First-principles data

| formula | symmetry | theory | energy of mixing ΔE_mix (reference states: InGa2PAs2 and InGa2PSb2, both in space group Imm2) [meV atom⁻¹] |
|---|---|---|---|
| InGa2PSbAs | P1 | r²SCAN | 12.07 |